First-principles data

Within r2SCAN+rVV10 shifted to the HSE06 gap, AuCl5 [Cmcm] is found to have a computed absorption onset relative to the band gap of 0.49 eV, a threshold energy for direct absorption of 10 per micrometer of 3.08 eV, an α_direct at λ = 589 nm of 0.58 per μm and an ideal PCE at 0.5 μm absorber thickness (direct transitions only) of 15.6 %. Within r2SCAN shifted to the HSE06 gap, Zn7O2(AsO6)(AsO4) [Imma] is found to have a computed absorption onset relative to the band gap of 1.41 eV, a threshold energy for direct absorption of 10 per micrometer of 4.96 eV, an α_direct at λ = 589 nm of 0.00 per μm and an ideal PCE at 0.5 μm absorber thickness (direct transitions only) of 0.2 %.